Calculated properties

Task: estimate the WC result for CoCu in P3m1 (+1.5% biaxial strain in the (0001) plane).
Answer: electronic DOS in a window of about ±0.2 eV centered on the Fermi energy 0.725 states/eV per atom, degree of spin polarisation around E_F -53.50 % and maximum local spin moment 1.667 μB

Q: What does TPSS give for TaMo in R-3m?
A: The electronic DOS in a window of about ±0.2 eV centered on the Fermi energy is 0.896 states/eV per atom.

Task: estimate the DFT-r2SCAN result for TiWGa6 in C2/m.
Answer: electronic DOS in a window of about ±0.2 eV centered on the Fermi energy 0.223 states/eV per atom

Q: What does DFT-PBEsol give for TiWGe in P-62m?
A: The electronic DOS in a window of about ±0.2 eV centered on the Fermi energy is 0.890 states/eV per atom, the shear modulus (VRH average) is 70.89 GPa, the E_Hill is 190.0 GPa, the elastic stiffness constant C11 is 300.6 GPa, the elastic stiffness constant C12 is 181.8 GPa and the elastic stiffness constant C13 is 143.5 GPa.

Q: What does DFT-PBEsol give for Ag3Cu4Al3 in P3m1 (+4.5% biaxial strain in the (0001) plane, other dimensions held)?
A: The electronic DOS in a window of about ±0.2 eV centered on the Fermi energy is 0.273 states/eV per atom and the avg. in-plane stress (+ = tension) is 8.986 GPa.

Q: What does DFT-PBE give for In2Mn2N3Cl3 in P-6m2?
A: The electronic DOS in a window of about ±0.2 eV centered on the Fermi energy is 0.172 states/eV per atom, the degree of spin polarisation around E_F is 67.38 % and the maximum local spin moment is 3.518 μB.

Task: estimate the DFT-PBEsol result for Ti2Ta2Co5Ni in P4mm (+2% uniaxial strain along [001]).
Answer: electronic DOS in a window of about ±0.2 eV centered on the Fermi energy 1.157 states/eV per atom, degree of spin polarisation around E_F -4.12 %, maximum local spin moment 1.035 μB, ΔE vs. the undeformed cell 2.890 meV/atom and uniaxial stress (+ tensile, − compressive) 3.254 GPa

Q: What does PBE+rVV10L give for ordered IrSi0.25Ge0.75 in Cm?
A: The electronic DOS in a window of about ±0.2 eV centered on the Fermi energy is 0.284 states/eV per atom.

Q: What does DFT-PBEsol give for Cr3GaO in Pm-3m (at 10 GPa)?
A: The electronic DOS in a window of about ±0.2 eV centered on the Fermi energy is 0.907 states/eV per atom.

Q: What does WC give for HfZrCo6B in P4mm (-3.6% biaxial strain in the (100) plane)?
A: The electronic DOS in a window of about ±0.2 eV centered on the Fermi energy is 0.780 states/eV per atom, the degree of spin polarisation around E_F is -47.53 % and the maximum local spin moment is 0.764 μB.

Task: estimate the optB88-vdW result for WReSe4 in P-6m2 (at 1 GPa).
Answer: electronic DOS in a window of about ±0.2 eV centered on the Fermi energy 0.573 states/eV per atom

Task: estimate the RPBE result for GePb3C3Sn in Pm (-2% biaxial strain in the (100) plane).
Answer: electronic DOS in a window of about ±0.2 eV centered on the Fermi energy 0.175 states/eV per atom

Q: What does AM05 give for cubic BaMoO3?
A: The electronic DOS in a window of about ±0.2 eV centered on the Fermi energy is 0.365 states/eV per atom.

Task: estimate the DFT-r2SCAN result for LuTiSeO6 in P312 (at 4 GPa) (remark: doubtful: the average over energy may be far from the value at the Fermi level itself, and can even change the other way).
Answer: electronic DOS in a window of about ±0.2 eV centered on the Fermi energy 0.481 states/eV per atom

Task: estimate the DFT (LDA) result for Ni3Se2 in R32 (on the lattice of Ni3S2).
Answer: electronic DOS in a window of about ±0.2 eV centered on the Fermi energy 0.321 states/eV per atom

Q: What does DFT (LDA) give for HfZrCl6 in P312 (at 3 GPa)?
A: The electronic DOS in a window of about ±0.2 eV centered on the Fermi energy is 0.720 states/eV per atom.